DFT results

According to r2SCAN on r2SCAN+rVV10 geometries, the 6-cation-layer rutile (P42/mnm) TiO₂(110) slab in vacuum (2-by-1 cell, both faces clean) (remark: not checked against measurements; these methods wrongly put other TiO2 phases below rutile) has a total energy referenced to the bulk rutile structure (space group P42/mnm) of 125.1 meV per cation.